Calculated properties

At the HSE06 level, interstitial Si in 4H-SiC (4H polytype, charge +3, spin 1/2, about C3v symmetry, nucleus: C with 4 Si at 1.82 to 1.90 Å, 4.1 Å from the atom with the most spin, mean of 3 alike) (remark: this charge is never the stable one) shows a smallest-magnitude principal value of the ¹³C hyperfine tensor of 22.8 MHz, an intermediate-magnitude principal value of the ¹³C hyperfine tensor of 22.9 MHz, a ¹³C hyperfine tensor eigenvalue with the largest absolute value of 30.1 MHz and a core-polarization contribution to the ¹³C isotropic hyperfine coupling constant of -2.01 MHz.